DFT results

Formula	System	Theory	avg. NN distance r<sub>NN</sub> [Å]	Slab thickness between the outermost nuclei [Å]	Shortest nearest-neighbor distance [Å]
Ruddlesden-Popper rubidium tetrachlorocadmate (100)	thickness t = 5.2 Å	GGA-PBEsol	2.737	3.708	2.513